{"compound": "tetragonal ScCdRbN2", "space_group": "P-4m2, no. 115", "system": "titanium-for-scandium substitution, 16.7% Ti substitution", "method": "PBE", "lattice constant c [Å]": 6.770, "mean distance from the doped site to its 4 nearest neighbours [Å]": 2.020, "change in volume per atom [%]": 1.486}
{"compound": "Nb2MoN3", "space_group": "Cmcm", "system": "(100) surface, 13.1 Å film", "method": "PBE", "calculated band gap [eV]": 0.00}
{"compound": "ScBiSb2Se3Te3", "space_group": "Pm", "method": "PBE+D3(BJ)", "calculated band gap [eV]": 0.62}
{"compound": "orthorhombic TiSiO4(100) slab", "space_group": "Cmmm, no. 65", "system": "9.4 Å thick film", "method": "LDA+U", "calculated smallest direct gap [eV]": 0.985}
{"compound": "monoclinic TiHfO4(001) slab", "space_group": "P2_1, no. 4", "system": "10.1 Å thick film", "method": "PBEsol", "ionization potential [eV]": 4.46}
{"compound": "rhombohedral In2SeS", "space_group": "R3m, no. 160", "system": "atomically thin sheet, 2-layer", "method": "LDA", "remark": "doubtful", "electron affinity [eV]": 4.93}
{"compound": "orthorhombic Sn2GeSi5", "space_group": "Cmm2, no. 35", "system": "neutral antisite germanium on the tin sublattice, 32 atoms per supercell, pure elements as reference", "method": "vdW-DF-cx", "remark": "doubtful: it includes the strain energy of another functional's geometry", "formation energy [eV]": -0.31}
{"compound": "orthorhombic VTiSi4(010) slab", "space_group": "Amm2, no. 38", "system": "3.5 Å thick film", "method": "PBE", "mean distance to the nearest neighbour [Å]": 2.451, "distance between the film's outermost nuclei [Å]": 2.973, "shortest distance between two atoms [Å]": 2.370}
{"compound": "orthorhombic TiZrSi2(100) slab", "space_group": "Pmn2_1, no. 31", "system": "3.7 Å thick film", "method": "PBEsol", "surface energy [J/m²]": 2.13}
{"compound": "Cd2SSe", "space_group": "P3m1", "system": "I substituting for Se (site 2 of 3), 11.1% I", "method": "PBEsol", "calculated widest gap near the Fermi level [eV]": 0.671, "calculated gap between filled and empty levels [eV]": 0.000}
{"compound": "orthorhombic BaSbBr", "space_group": "Fdd2, no. 43", "method": "PBEsol", "volume [Å³ per atom]": 37.7}
{"compound": "tetragonal Al3AuLa", "space_group": "I4mm, no. 107", "system": "neutral gold monovacancy, periodic cell with 25 atoms", "method": "PBE", "density of states within about 0.4 eV of the Fermi level [states/eV per atom]": 0.349}
{"compound": "tetragonal PbAu2", "space_group": "I4_1/amd, no. 141", "method": "PBEsol", "bulk modulus [GPa]": 106}
{"compound": "orthorhombic Ni2GeSi(110) slab", "space_group": "Pmm2, no. 25", "system": "9.1 Å thick film", "method": "PBEsol", "remark": "doubtful: it includes the strain energy of another functional's geometry", "surface energy [J/m²]": 1.15}
{"compound": "sinoite (Si2N2O)", "system": "(010) surface, 11.1 Å thick film", "method": "PBEsol", "ionization potential [eV]": 6.63}
{"compound": "trigonal Sn3GeS4Se4", "space_group": "P3m1, no. 156", "system": "atomically thin sheet, 1L nanosheet", "method": "LDA", "remark": "doubtful", "ionization potential [eV]": 6.40}
{"compound": "L12 GaFe3(111) slab", "space_group": "Pm-3m, no. 221", "system": "4.2 Å thick film", "method": "r²SCAN+rVV10", "net magnetic moment [μB per atom]": 1.98}
{"compound": "rhombohedral NiCoSi4(10-10) slab", "space_group": "R-3m, no. 166", "system": "6.5 Å thick film", "method": "PBE", "density of states within about 0.2 eV of the Fermi level [states/eV per atom]": 0.515}
{"compound": "trigonal Al2Ta3Zr3C4", "space_group": "P-3m1, no. 164", "method": "LDA", "remark": "doubtful: it includes the strain energy of another functional's geometry", "formation energy [eV per atom]": -0.73}
{"compound": "rhombohedral AgAu(10-10) slab", "space_group": "R-3m, no. 166", "system": "4.2 Å thick film", "method": "SevenNet-0 (machine-learned potential)", "surface energy [J/m²]": 0.82}
{"compound": "rhombohedral InScO3(0001) slab", "space_group": "R-3, no. 148", "system": "14.2 Å thick film", "method": "LDA", "ionization potential [eV]": 6.52}
{"compound": "antifluorite Na2Te(311) slab", "system": "8.7 Å thick film", "method": "PBE", "remark": "doubtful: it includes the strain energy of another functional's geometry", "surface energy [J/m²]": 0.45}
{"compound": "rhombohedral BiSbSe3", "space_group": "R3m, no. 160", "system": "atomically thin sheet, 1L nanosheet", "method": "PBE+D3(BJ)", "calculated smallest direct gap [eV]": 1.074}
{"compound": "orthorhombic Co2ReWP2", "space_group": "Pmn2_1, no. 31", "method": "PBE", "volume [Å³ per atom]": 12.1}
{"compound": "tetragonal In(001) slab", "space_group": "I4/mmm, no. 139", "system": "13.9 Å thick film", "method": "PBE", "mean distance to the nearest neighbour [Å]": 3.345, "distance between the film's outermost nuclei [Å]": 11.59}
{"compound": "orthorhombic PdSeS", "space_group": "Pca2_1, no. 29", "system": "neutral palladium monovacancy, periodic cell with 24 atoms", "method": "PBEsol", "mean outward shift of the defect site's first shell of neighbours [Å]": 0.081, "largest shift of a host atom [Å]": 0.263}
{"compound": "trigonal AlGaPSb(11-20) slab", "space_group": "P3m1, no. 156", "system": "6.1 Å thick film", "method": "PBE", "electron affinity [eV]": 4.61}
{"compound": "tetragonal Zn4Se2TeS", "space_group": "I-42m, no. 121", "method": "PBEsol", "bulk modulus [GPa]": 64}
{"compound": "orthorhombic ZnHgMg2O4", "space_group": "Pmmm, no. 47", "system": "antimony-for-magnesium substitution (site 1 of 2), doped with 12.5% antimony and biaxially strained by +1% in the (100) plane", "method": "PBEsol", "density of states within about 0.4 eV of the Fermi level [states/eV per atom]": 0.045}
{"compound": "rhombohedral SnGe", "space_group": "R-3m, no. 166", "system": "gallium-for-tin substitution, sublattice concentration 1/14", "method": "optB88-vdW", "remark": "doubtful: it includes the strain energy of another functional's geometry", "substitution energy [eV]": 0.03}
{"compound": "monoclinic Sn2GeSi3N8", "space_group": "Pm, no. 6", "system": "neutral antisite germanium on the tin sublattice (site 1 of 2), periodic cell with 28 atoms", "method": "HSE06@PBE", "calculated widest gap near the Fermi level [eV]": 3.466, "calculated gap between filled and empty levels [eV]": 3.466}
{"compound": "hexagonal InZrMgC", "space_group": "P-6m2, no. 187", "system": "neutral antisite magnesium on the indium sublattice (next to 6 In and 6 Zr), 32 atoms per supercell, pure elements as reference", "method": "r²SCAN", "formation energy [eV]": 1.09}